Simulation summary

compound & symmetry & system & functional & remark & result \\
\hline
F-exchanged β-Si3N4(0001) (initially 6.0 NH2 and 6.0 NH per nm², 0.7 NH2 per nm² replaced by F) & - & 1.50 nm² surface cell & r²SCAN+rVV10 & from a provisional projection & avg. ICOHP (Si–N back bonds, intact), before modification, surface Si binding 1 added F -8.21 eV; mean ICOHP of the intact Si–N back bonds after modification, for surface Si bonded to 1 added F -8.47 eV \\
cubic diamond (carbon) & - & substitutional aluminum impurity, μ_tot(q = 0) = 1 μB, μ_tot(q = -1) = 0 μB & DD-r²SCAN & - & (0/-1) CTL above the VBM 1.01 eV; (0/-1) CTL below the CBM 4.57 eV \\
amorphous InGaO_x (In/Ga = 1/5) & - & O atom (bonded to 2 In and 2 Ga; 3.91 Å from the defect) at interstitial H (charge -1; as H on metal; nearest metals Ga at 1.6 Å, Ga at 2.0 Å, Ga at 2.4 Å, In at 3.1 Å and Ga at 3.2 Å) & LAK on r²SCAN geometries & such values missed their lab check; a learned potential made the glass; usually not the lowest form at this charge; the sign means little, as η is near 1 & ¹⁷O quadrupole coupling C_Q (eQV_zz/h) 2.78 MHz \\
interstitial H atom near the interface of a SiO2 layer on Si(111) & - & d = 2.0 Å from interface 2 into a-SiO2, bonding: 1 O (q = +1), 1 H (q = -1) & HSE & one site in one model; the defect moves or rebonds away from this site; this method missed its lab check & E(0/-1) − EV, with EV of amorphous SiO2 4.64 eV; CTL (0/-1) depth below the a-SiO2 CBM 2.84 eV \\
HfSiO4 & I41/amd & interstitial H, charge -1, C2h symmetry, local vibrational mode: the 2nd highest of 2, a bend or wag of H across its bonds to Si and Si & HSE06 at r²SCAN's lattice & - & harm. freq. 1450 cm⁻¹ \\
amorphous InGaZnO4 with 6.9 OH groups per square nanometer & - & reaction O-AlMe2* + H2O → O-AlMe(OH)* + CH4 (co-reactant's ligand exchange; following O-H* + AlMe3 → O-AlMe2* + CH4; the grafted Al is bonded to one O and one OH of the surface), 1.16 nm² surface cell & r²SCAN+rVV10 & one patch of a glass that a learned potential made & ZPE shift of the initial-state adsorption energy (before reaction) 0.13 eV \\
isolated F⁰–Ge⁰ atom pair & - & lowest state found, impact parameter b = 0, vs. Ecm & scalar-relativistic MP2 & not checked against measurements & apsis of the collision at 1 eV 1.301 Å; apsis of the collision at 3 eV 1.261 Å; apsis of the collision at 10 eV 1.167 Å; apsis of the collision at 30 eV 1.028 Å; apsis of the collision at 100 eV 0.829 Å; apsis of the collision at 300 eV 0.615 Å \\
wurtzite AlN alloyed with Zn and Si at 8.33% and 8.33% of the cation sites, respectively & - & film orientation (0001), -3% biaxial strain, Al40Zn4Si4N48 simulation cell, one quasi-random structure & r²SCAN+rVV10 & - & average Bader charge per Al atom 2.50 e; average Bader charge per Zn atom 1.10 e; average Bader charge per Si atom 3.17 e; average Bader charge per N atom -2.44 e \\